Formula; Symmetry; Theory; Result
Sc5GeBi4; I4/m; r2SCAN+rVV10; "Bi 6s orbital occupancy per atom 1.7; occupied Bi 6s band centre relative to E_F -10.62 eV; Bi 6p orbital occupancy per atom 3.9; occupied Bi 6p band centre relative to E_F -2.09 eV"
SnH6C2OSF2; P-1; r2SCAN+rVV10; "Sn 5s orbital occupancy per atom 1.7; occupied Sn 5s band center relative to the valence band maximum -3.19 eV; Sn 5p orbital occupancy per atom 1.0; occupied Sn 5p band center relative to the valence band maximum -2.88 eV; H 1s orbital occupancy per atom 0.6; occupied H 1s band center relative to the valence band maximum -5.38 eV"